{"compound": "In2Ga6P6AsSb", "space_group": "Cm", "method": "PBE", "mean In–neighbor distance (4 nearest neighbors) [angstrom]": 2.571, "mean Ga–neighbor distance (4 nearest neighbors) [angstrom]": 2.460}
{"compound": "InAl2N3", "space_group": "Cm", "method": "PBEsol", "mean In–neighbor distance (4 nearest neighbors) [angstrom]": 2.106}
{"compound": "Ga3In2AsSb4", "space_group": "Cm", "method": "r2SCAN", "mean In–neighbor distance (4 nearest neighbors) [angstrom]": 2.776}
{"compound": "ordered In1.5Al0.5O3", "space_group": "Cm", "method": "PBEsol", "mean In–neighbor distance (4 nearest neighbors) [angstrom]": 2.094}